Computed values

Calculations on a Ta_Al center in cubic indium aluminum arsenide In3AlAs4 [P-43m, no. 215] (alloy with ordered site occupancies) with DFT-HSE06 yield a distance from the Ta atom to its nearest neighbour, As (charge +2) of 2.49 Å, a displacement of the Ta atom from the lattice site (charge +2) of 0.01 Å, a distance from the Ta atom to its nearest neighbour, As (charge +1) of 2.52 Å and a displacement of the Ta atom from the lattice site (charge +1) of 0.01 Å.